Q: What does r2SCAN give for Fe3Ni (Cmmm)?
A: The total magnetic moment per atom is 2.2 μ_B/atom.

Q: What does PBEsol give for MgSn4S5 (I4/m, No. 87) (remark: doubtful: the cell is unstable against strain in DFT)?
A: The bulk modulus B is 54 GPa.

Q: What does r2SCAN give for Ca3In2Ge4 (C2/m, No. 12)?
A: The average first-shell bond length around the Ca site is 3.253 Å.

Q: What does r2SCAN give for LaCuPb (P63mc, No. 186) ((10-10) plane strained biaxially by +1.5%, remaining dimensions unchanged)?
A: The average nearest-neighbor distance is 2.902 Å, the shortest center-to-vertex distance in the Cu coordination polyhedron is 2.777 Å and the longest Cu–neighbour distance in the first coordination sphere is 3.483 Å.

Q: What does WC give for LaFe2Ge (P63/mmc, No. 194)?
A: The total magnetic moment per atom is 0.8 μ_B/atom.

Q: What does PBEsol give for Li3Tl (Fm-3m, No. 225)?
A: The bulk modulus B is 26 GPa.

Q: What does PBEsol give for Ni3InSnS2 (R-3m, No. 166) (+0.75% (0001) biaxial strain)?
A: The atomic volume is 16 A^3/atom.

Task: estimate the r2SCAN result for CuGaC4N4 (P-43m, No. 215).
Answer: atomic volume 20 A^3/atom

Task: estimate the HSE12 result for ilmenite-type ZnSiO3 (R-3) (+2% biaxial strain in the (10-10) plane, other dimensions held).
Answer: calculated direct band gap 6.141 eV

Task: estimate the HSE06 result for MoNi2Ag (P4/mmm, No. 123) (remark: doubtful: it includes the strain energy of another functional's geometry).
Answer: ΔHf 0.2 eV/atom

Task: estimate the PBEsol result for Pb4GeS2Se3 (R3m, No. 160) (with the lattice vectors of Pb4SnS2Se3) (remark: doubtful: the gap is so narrow that the bands may be inverted).
Answer: mh* (harmonic average over directions) 0.121 m0

Task: estimate the AK13 result for NaLi3Nb4O12 (Im-3m, No. 229).
Answer: relative permittivity εr (electronic contribution, averaged over directions) 5.414, long-wavelength index of refraction (isotropic average) 2.327 and birefringence Δn (ne − no) 0.000

Q: What does r2SCAN give for Ti4V2Ge5 (Ibam, No. 72)?
A: The a-axis lattice constant is 7.858 Å, the length of lattice vector b is 16.62 Å, the cell length c is 5.078 Å, the crystallographic density Dx is 6.576 g/cc and the average nearest-neighbor distance is 2.526 Å.

Q: What does r2SCAN give for Ti6CoCu (I4/mmm, No. 139)?
A: The calculated bandgap energy is 0.0 eV.

Q: What does LDA give for Mo4SSe3Te4 (Cm) (+2.4% shear strain between [010] and [100])?
A: The calculated direct band gap is 0.977 eV.

Task: estimate the BEEF-vdW result for YNi2Ga2 (Fddd, No. 70).
Answer: density of electronic states g(E) within roughly 0.2 eV on either side of the Fermi level 0.731 states/eV per atom